At the r2SCAN, of the electrons alone, at long wavelengths level, Cs2HgI4 in #11 shows a birefringence magnitude of 0.074 and a n of 1.892.
According to r2SCAN+rVV10, the Hf3O8Sn(111) surface in #3 has a γ_surf of 1.68 J/m^2.
At the r2SCAN+rVV10 level, zinc blende BeTe (temperature: 600) shows a lattice thermal conductivity along [001] at 600 K obtained by solving the BTE with r2SCAN force constants of 40.21 W m⁻¹ K⁻¹.
According to optB86b-vdW, AgTe in #12 has a ΔE_f of 0.08 eV/atom.
According to LDA, the D023-Ga3Zr(112) surface in #139 has a γ_surf of 1.48 J/m^2.
At the the Boltzmann equation for a metal (r2SCAN, scaled by Ziman's formula, with PBEsol's spin-orbit correction) level, AlHfPt in #189 shows a ρ_ph(77 K) from Ziman's formula (r2SCAN, with any SOC correction) of 12.63 μΩ·cm.
According to HSE06, Ba3MgO9Ta2 in #164 has a calculated minimum direct band gap of 5.06 eV.
At the r2SCAN+rVV10 level, GeSe4Zn2 in #121 shows a net magnetic moment μ of 0.00 μB per atom.
At the Boltzmann equation in the hybrid HSE06 level, CuNi2O6Se in #1 shows a coherence (tunnelling) conductivity normalised to total κ_L at room temperature (HSE06 + BTE) of 3.63 % and a mean relative phonon linewidth at room temperature (BTE, HSE06) of 1.75 %.
At the Boltzmann equation in r2SCAN level, fergusonite LuO4Ta in #15 shows an off-diagonal share of the lattice thermal conductivity at room temperature from r2SCAN Boltzmann transport of 6.81 %, a lattice thermal conductivity anisotropy κ_max/κ_min at room temperature (r2SCAN) of 1.6, a lowest directional κ_L at room temperature (r2SCAN) of 4.25 W m⁻¹ K⁻¹, an average frequency-normalised phonon broadening at room temperature at the r2SCAN level of 2.3 % and a direction-averaged lattice contribution to the thermal conductivity at room temperature from Boltzmann transport theory at the r2SCAN level of 5.76 W m⁻¹ K⁻¹.
At the r2SCAN+rVV10 level, InSb4Te7 in #164 shows a spin polarization P of the electric current (P < 0 for minority spin) of 0.00 %, a v_F (rms) of 3.14 10⁵ m/s, a minimum plasma energy ħω_p over all directions of 0.87 eV, an electron mean free path–resistivity product λρ_0 of 78.2 10⁻¹⁶ Ω m², a resistivity × electron MFP, best axis of 61.0 10⁻¹⁶ Ω m² and a highest ρλ among the transport axes of 178.4 10⁻¹⁶ Ω m².
According to r2SCAN+D4, GaS2 in #2 has a static dielectric constant κ of 8.4.
According to r2SCANh, defect chalcopyrite Al2Te4Zn has a static dielectric constant κ of 9.3.
According to isotropic Eliashberg theory in r2SCAN, Ta2Mo in I4/mmm has a T_c (isotropic Migdal–Eliashberg) of 3.4 K.
At the phonons alone in PBEsol, at 300 K level, NiAs-type ScTe in #194 shows an electron mean free path λ (300 K) of 4.2 nm.
According to PBEsol, GeS2Sc3 in #71 has a net magnetic moment μ of 0.00 μB per atom.
According to r2SCAN, Mo2TaTi2 in #166 (remark: the magnetic order is undecided) has a net magnetic moment μ of 0.05 μB per atom.
At the the Boltzmann equation for a metal (r2SCAN, scaled by Ziman's formula, with PBEsol's spin-orbit correction) level, Mo5Ta3 in #71 shows a ρ_ph(77 K) from Ziman's formula (r2SCAN, with any SOC correction) of 0.63 μΩ·cm.
At the Boltzmann equation in the hybrid HSE06 level, Hg2MgSSe2 in #36 shows a coherence (tunnelling) conductivity normalised to total κ_L at room temperature (HSE06 + BTE) of 10.00 %, an anisotropy factor κ_lat(max)/κ_lat(min) at room temperature from the BTE with the HSE06 hybrid functional of 1.22, a smallest eigenvalue of κ_lat (HSE06, phonon BTE, T = 300 K) of 0.92 W m⁻¹ K⁻¹, a mean relative phonon linewidth at room temperature (BTE, HSE06) of 4.90 % and an average lattice thermal conductivity at room temperature (HSE06) of 1 W m⁻¹ K⁻¹.
According to r2SCAN+rVV10, Hf2Se in #194 has a spectral width of the hyperbolic region of 0.00 eV, a C* value in CIELAB colour space of 2, a CIE 1976 lightness (L*) of 73, an a* (+ red, − green) of -1, a CIELAB b* of 1 and a lowest plasma energy E_p over electric-field directions of 1.55 eV.
At the r2SCAN+rVV10 level, Sn3Te in #123 shows a G of 30 GPa and an E of 75 GPa.
According to r2SCAN+rVV10, the In4Li3Y(11-20) surface in #166 has a work function of 3.87 eV.
According to Boltzmann equation in r2SCAN+U, Cr2O3(PO4) in P21 has a wave-like tunneling fraction of the lattice thermal conductivity at room temperature from the Boltzmann transport equation with r2SCAN+U of 13.02 % and a mean phonon Γ/ω at room temperature (r2SCAN+U BTE) of 2.21 %.
At the r2SCAN level, Ca13Pr2 in #2 shows a G of 10 GPa and an E of 24 GPa.
At the r2SCAN level, Ge2Te3 in #162 shows a G of 11 GPa and an E of 27 GPa.
At the r2SCAN level, BaGe5 in #74 shows a v_F (rms) of 9.63 10⁵ m/s, a plasma frequency along the a axis of 7.73 eV, a Drude plasma frequency for E ∥ b of 1.81 eV and a plasma frequency along the c axis of 2.69 eV.
According to r2SCAN, with independent particles, As3Fe2Ti4 in #38 has a 365 nm k value of the film of 2.21 and a thin-film refractive index (n) at λ = 365 nm of 2.48.
At the r2SCAN level, Pd2RbTl9 in #191 shows a ΔE_f of -0.13 eV/atom.
At the r2SCAN+rVV10 level, Li2Sr2Zn in #71 shows a G of 7 GPa and an E of 19 GPa.
At the r2SCANh level, DyNO4 in #39 (remark: 4f levels left out) shows a calculated band gap E_g of 4.43 eV.
At the r2SCAN, with independent particles level, Au4Cd5Rb2 in #69 shows a 193 nm k value of the film of 0.93 and a thin-film refractive index (n) at λ = 193 nm of 0.82.
At the PBEsol level, Bi3In5 in #140 shows a bulk modulus B of 46 GPa.